First-principles data

Compound & Symmetry & Case & Method & E$_{vac}$ − E$_{CBM}$ [eV] \\
\hline
IrAsTe (010) & Pca2$_1$ & 12.3-Å-thick slab & DFT-HSE06 & 4.23 \\
CoI$_3$ & R$\bar{3}$ & freestanding sheet, 3-layer-thick film & DFT (LDA) & 4.92 \\
Al$_2$Te$_3$ (aluminium telluride) & Cc & (010)-oriented surface, 19.0-Å-thick slab & DFT-PBEsol & 4.09 \\
HfPt$_3$S$_8$ & C2/m & freestanding sheet, 2-layer-thick film & DFT (LDA) & 5.51 \\